When K3Ag(PO4)2 in C2/m is calculated with r²SCAN, the volume is 14.2 Å³/atom.
When LuB2C in Pbam is calculated with r²SCAN, the theoretical band gap is 0.00 eV.